Calculated properties

rev-vdW-DF2 run on CH2N(CH2)NH2/Cu(111) adsorption system finished: shortest interfacial C–Cu bond, adsorbate C to surface Cu = 2.08 Å, shortest interfacial N–Cu bond, adsorbate N to surface Cu = 2.13 Å, C–N bond length in the adsorbate = 1.42 Å, intra-adsorbate N–N bond length = 1.43 Å